| crystal | symmetry | method | remark | mixing energy relative to BaO and CaO in the Fm-3m structure [meV per atom] |
|---|---|---|---|---|
| cubic BaCa3O4 | Pm-3m | RPA@r²SCAN | doubtful: the cell and its end members may not have kept one structure | 178.2 |